Computed values

Si0.5Ge0.5(100)-(2×1), with one H on each dimer atom versus amorphous SiO2 with 4.1 OH per nm², initial uptake of GeH4 with no inhibitor, precursor at 10 Pa; transition-state theory on optB88-vdW//r²SCAN+rVV10 (no better than guessing on published processes) (remark: r2SCAN+rVV10 missed its lab check on sticking probabilities; first steps on ideal surfaces, not a film's selectivity; one patch of a glass that a learned potential made; the reference surface relaxed to a lower form; the slab has a lower form; this approach missed its lab check on selectivity); log10 of the uptake rate on H-terminated SiGe over that on SiO2 (400 °C) -1.7; log10 of the uptake rate on H-terminated SiGe over that on SiO2 (500 °C) -1.3; log10 of the uptake rate on H-terminated SiGe over that on SiO2 (600 °C) -1.0